Relaxed structures from a DFT study of a free-standing 1.09 nm thick (110) film of Ru2Al3 (I4/mmm); 5 atomic layers

They can include metastable forms, forms that only their symmetry keeps from distorting, and reference structures, such as a clean host or a free molecule. Many lattices were held, and may come from another functional.

A film (15 Al and 10 Ru atoms), relaxed in PBEsol:
25
Lattice="4.3502 0 0 2.1751 7.1392 0 0 0 23.7" pbc="T T F"
Al 4.35 2.821 7.427
Al 2.175 4.318 7.427
Al 0 0 7.604
Ru 2.175 1.481 7.558
Ru 4.35 5.658 7.558
Al 2.175 0 9.696
Ru 4.35 1.538 9.689
Al 2.175 2.78 9.666
Al 4.35 4.359 9.666
Ru 2.175 5.601 9.689
Al 0 0 11.85
Ru 2.175 1.519 11.85
Al 4.35 2.775 11.85
Al 2.175 4.364 11.85
Ru 4.35 5.62 11.85
Al 2.175 0 14.004
Ru 4.35 1.538 14.011
Al 2.175 2.78 14.034
Al 4.35 4.359 14.034
Ru 2.175 5.601 14.011
Al 0 0 16.096
Ru 2.175 1.481 16.142
Ru 4.35 5.658 16.142
Al 4.35 2.821 16.273
Al 2.175 4.318 16.273

A film (15 Al and 10 Ru atoms), relaxed in r2SCAN:
25
Lattice="4.3502 0 0 2.1751 7.1392 0 0 0 23.7" pbc="T T F"
Al 4.35 2.827 7.439
Al 2.175 4.312 7.439
Ru 2.175 1.494 7.535
Ru 4.35 5.645 7.535
Al 0 0 7.612
Al 2.175 0 9.682
Ru 4.35 1.539 9.686
Al 2.175 2.777 9.663
Al 4.35 4.362 9.663
Ru 2.175 5.6 9.686
Al 0 0 11.85
Ru 2.175 1.523 11.85
Al 4.35 2.78 11.85
Al 2.175 4.359 11.85
Ru 4.35 5.616 11.85
Al 2.175 0 14.018
Ru 4.35 1.539 14.014
Al 2.175 2.777 14.037
Al 4.35 4.362 14.037
Ru 2.175 5.6 14.014
Al 0 0 16.088
Ru 2.175 1.494 16.165
Ru 4.35 5.645 16.165
Al 4.35 2.827 16.261
Al 2.175 4.312 16.261
